Calculations on MgAl₂ (I4₁/amd) with r2SCAN + Boltzmann transport (remark: this method missed its lab check) yield a phonon-limited resistivity at 373 K (along a) of 7.01 μΩ cm, a phonon-limited resistivity at 373 K (along c) of 8.37 μΩ cm and a phonon-limited resistivity at 373 K (averaged over directions) of 7.41 μΩ cm.